Computed values

fluorite SiO2 by DFT-PBE => total-energy difference E − E_P3221 1262 meV per atom
argutite (GeO2) by PET-OMat-S (machine-learned potential) => total-energy difference E − E_P3221 -0.05 meV per atom